Q: What does ωB97M-V/SMD//B3LYP-D4 give for the reaction of SiH₃-SiH₃ with H2O in water breaking the Si-Si bond (Si cluster model) (pure water, 6 explicit water molecules added, via the associative pathway) (remark: this method missed its lab check)?
A: The electronic energy of the product complex relative to the isolated reactants is -85.5 kJ mol⁻¹.

Task: estimate the ωB97M-V/C-PCM//B3LYP-D4 result for the cleavage of the Ge–Ge bond in the Ge cluster model Ge(GeH₃)₃-GeH₃ by aqueous NH₂O⁻ (direct mechanism with no adduct intermediate, 3 additional explicit waters, etchant concentration 1 mol/L) (remark: this method missed its lab check).
Answer: reactant-complex free energy at 25 °C, referenced to the free reactants 38.3 kJ mol⁻¹, G(intermediate) − G(separated reactants) at 25 °C (bond broken, new group on the center) 78.2 kJ mol⁻¹, Gibbs free energy change from the isolated reactants to the second transition state (hydrogen transfer) at 25 °C 135.1 kJ mol⁻¹ and Gibbs energy ΔG of the post-reactive complex relative to the reactants at infinite separation (25 °C) 57.0 kJ mol⁻¹